Computed values

orthorhombic Sc₂TiO₅ in Cmc2₁ / a learned potential, quasi-harmonic to first order, on a structure that the potential relaxed and DFT didn't / thermal expansion coefficient along the c axis at 300 K from a machine-learned potential: 6.1 ppm/K
CuMoO4-III in P-1 / DFT-r2SCAN / ΔEf: -1.6 eV per atom [lab value: formation enthalpy = -226.6 kcal/mol]
calcite CaCO₃ / the Bethe-Salpeter equation for an X-ray absorption spectrum (on r2SCAN's bands) / O K-edge XANES first-peak cross section (BSE): 1.87 Mb
rhombohedral Tm₃MgIr₄ in R3̄m / DFT-r2SCAN / ρ: 15.07 g/cc / energy above the convex hull of competing phases: 36 meV per atom / DOS at the Fermi level: 0.35 per eV per atom